First-principles data

monoclinic Ba4GeTeI2 (space group #10), N at the Ge position, site fraction 1/4; hybrid DFT (HSE06); computed widest band gap in the vicinity of the Fermi level 0.489 eV; computed HOMO-LUMO energy gap ΔEHL 0.000 eV
cubic YHfCo4 (space group #216), neutral Co monovacancy, 24-atom supercell, referenced to the pure elements; DFT (r2SCAN); E_f 2.12 eV
rhombohedral Pb4S2SeTe(10-10) slab (space group #166), 5.0 Å thick film; hybrid DFT (HSE06); computed bandgap 1.46 eV
monoclinic Ca5MgS6(010) slab (space group #12), 17.7 Å thick film; TASK; conduction band minimum below the vacuum level 0.78 eV
Y6RuI10 (space group P-1), neutral Y vacancy (site 2 of 3), 34-atom cell, from the pure elements; DFT (r2SCAN); E_f 1.90 eV
tetragonal Ta5W4Al(101) slab (space group #123), 9.6 Å thick film; HSE12s; density of states within about 0.2 eV of the Fermi energy 0.566 states/eV per atom
monoclinic Cs2PbSn2Te4 (space group #12), neutral Pb self-interstitial, 27-atom supercell, referenced to the pure elements; DFT-LDA (remark: doubtful: it includes the strain energy of another functional's geometry); E_f 0.70 eV
Ga2SeS (space group R3m), sheet, 1 layer; SevenNet-l3i5+D3(BJ) (machine-learned potential); cleavage energy Ecl 0.30 J/m^2